First-principles data

Cu5InTe in P4/mmm by MACE-MPA-0 (machine-learned potential) → ΔE_f 0.06 eV atom⁻¹
CsRbO in F-43m by GGA-PBEsol → ΔE_f -0.99 eV atom⁻¹
Al2Te5 in I4/m by PBEsol+D3(BJ)-ATM → ΔE_f -0.25 eV atom⁻¹
PbSnO3 in R-3c by LDA (remark: doubtful: it includes the strain energy of another functional's geometry) → ΔE_f -1.80 eV atom⁻¹
Hg3Zn2S5 in Imm2 by GGA-PBEsol → ΔE_f -0.44 eV atom⁻¹
CaZn2Si2 in P63/mmc by HSE06 (remark: doubtful: it includes the strain energy of another functional's geometry) → ΔE_f -0.05 eV atom⁻¹
BaZn2Si2 in I4/mmm by HSE06 (remark: doubtful: it includes the strain energy of another functional's geometry) → ΔE_f -0.32 eV atom⁻¹
AgSb3O6 in P2/m by MACE-MPA-0 (machine-learned potential) → ΔE_f -1.13 eV atom⁻¹
Fe5Rh in C2/m by mBEEF (remark: doubtful: it includes the strain energy of another functional's geometry) → ΔE_f -0.12 eV atom⁻¹
MgZn5S2Se4 in Cm by r²SCAN → ΔE_f -1.00 eV atom⁻¹
ZrTi3Pd2 in Amm2 by TM → ΔE_f -0.41 eV atom⁻¹
CdGa2O4 in P-42m by r²SCAN → ΔE_f -1.75 eV atom⁻¹; vs observed: CdGa2O4 (Fd-3m): formation enthalpy = -2.008 eV/atom (298 K)
W3Al in Pm-3n by HSE06 (remark: doubtful: it includes the strain energy of another functional's geometry) → ΔE_f -0.06 eV atom⁻¹
Zr2TaNbO8F2 in P2 by r2SCAN+rVV10 (remark: doubtful: it includes the strain energy of another functional's geometry) → ΔE_f -3.41 eV atom⁻¹
K4PdPtS4 in Cm by HSE06 → ΔE_f -1.06 eV atom⁻¹
YNaOS in R-3m by LDA (remark: doubtful: it includes the strain energy of another functional's geometry) → ΔE_f -2.55 eV atom⁻¹